CoNi3B2 [Fmm2]
functional: LDA
magnetic moment: 0.15 μB/atom

Mg₃Se₂Te [Cc, monoclinic]
functional: PBEsol
bulk modulus K: 43 GPa

FeNb₃Ta₂ [Cm, monoclinic]
functional: PBEsol
ΔH_f: -0.01 eV atom⁻¹

Sn4GeTe5 [I4], In substituting for Ge, 1 in 4
functional: r2SCAN
a-axis lattice constant: 9.963 Å
lattice parameter c: 6.362 Å
mean dopant-site bond length (CN = 5): 3.185 Å
per-atom volume change ΔV/V_0: -0.631 %